Simulation summary

* alpha-quartz SiO₂, fluorine atom occupying an oxygen lattice site complexed with a fluorine atom occupying an oxygen lattice site, charge 0, C1 symmetry, local vibrational mode: the only one, mainly a stretch of Si-F, in a phonon gap: PBEsol at r2SCAN's lattice (remark: its lab check passed, but had no case like this; the structure may be metastable in r2SCAN) harmonic wavenumber 924 cm-1
* otherwise H-terminated Si(110), band of the symmetric Si-H stretch of SiH2 bonded to Cl and Ge (one mode per cell) at the reacting site after the step SiH2Cl2(g) → SiH2Cl* + Cl* (at two bonded surface atoms (bare Ge and bare Ge)), 1.3 nm² cell: PBEsol (remark: the product may have lower forms) harmonic wavenumber 2141 cm-1
* monoclinic HfO₂, nitrogen in an interstitial position complexed with a fluorine atom occupying an oxygen lattice site, charge 0, at a 3-fold site of O, C1 symmetry, local vibrational mode: the only one, mainly a stretch of O-N: r2SCAN (remark: its lab check passed, but had no case like this) harmonic wavenumber 882 cm-1, harmonic wavenumber (¹⁵N in place of ¹⁴N at the defect's N) 865 cm-1, harmonic wavenumber (¹⁸O in place of ¹⁶O at an O 1.50 Å from the defect's N) 867 cm-1